First-principles data

1. ZrTe2 (space group P-3m1, No. 164), nanosheet, N = 4 layers: PBE+D3(BJ) mean distance to the nearest neighbour 2.883 Å, height between the outermost atoms 23.32 Å, mean spacing of the layers 6.550 Å
2. L10 NiPt (space group P4/mmm), (110) surface, 9.5 Å film: PBEsol mean distance to the nearest neighbour 2.566 Å, distance between the film's outermost nuclei 7.538 Å, shortest distance between two atoms 2.543 Å
3. Sr3SnHfTiO9 (space group Amm2): MACE-MPA-0+D3(BJ) (machine-learned potential) energy of formation -3.15 eV per atom
4. CuPt-ordered GaAlAs2 (space group R3m): AM05 calculated widest gap near the Fermi level 0.872 eV, calculated gap between filled and empty levels 0.872 eV
5. V2O5, thin (010)-oriented layer, slab thickness of about 12 Å: HSE06 calculated band gap 2.60 eV
6. AlScGa4In2O12 (space group P1, No. 1): PBE0 calculated band gap 4.13 eV
7. ordered Ga0.5Al0.5As0.5Sb0.5 (space group Cm, No. 8), Hg incorporated on the Ga sublattice (Hg_Ga) (next to 2 As and 2 Sb), site fraction 1/8: PBE lattice constant a 15.80 Å, lattice constant b 4.179 Å, lattice constant c 7.370 Å, mean distance from the doped site to its 4 nearest neighbours 2.725 Å, change in volume per atom 0.899 %
8. BiSbTe3 (space group R3m), sheet, 1 layer: PBEsol+D3(BJ) hole mass (harmonic mean over directions) 0.330 m_e